Computed values

Calculations on gaseous POCl (name: chlorooxophosphorus) with ωB97X-D3(BJ) yield a P-O distance of 1.458 Å, a P-Cl distance of 2.056 Å and a Cl-P-O angle of 110 degrees.
With ωB97X-D3(BJ), we obtain for gaseous PO2I⁻ (doublet, anion of: iododioxophosphorus) a P-O distance (center to ligand) of 1.486 Å, a P-I distance of 2.653 Å, a I-P-O angle of 107 degrees and a O-P-O angle of 125 degrees.
With B3LYP-D4/C-PCM, we obtain for the intermediate in the aqueous cleavage of the P-O bond of PO(OH)2-OSi(OH)3 (a cluster model of phosphosilicate glass) by acid hydrolysis with H3O⁺ (3 further explicit waters, etchant at 1 mol/L, associative path; at this point: adduct) a P-O distance (bond to the leaving group) of 1.667 Å.
With ωB97X-D3(BJ), we obtain for gaseous POF2 (name: difluorooxophosphorus) a P-O distance of 1.461 Å, a P-F distance (center to ligand) of 1.563 Å, a F-P-F angle of 99 degrees and a F-P-O angle of 115 degrees.
Calculations on the second transition state in the aqueous cleavage of the P-O bond of PO(OH)2-OSi(OH)3 (a cluster model of phosphosilicate glass) by HF with H3O⁺ (3 further explicit waters, etchant at 1 mol/L, its parts already together, associative path; at this point: H transfer) with B3LYP-D4/C-PCM yield a P-O distance (bond to the leaving group) of 1.655 Å and a magnitude of the imaginary frequency of 483 cm-1.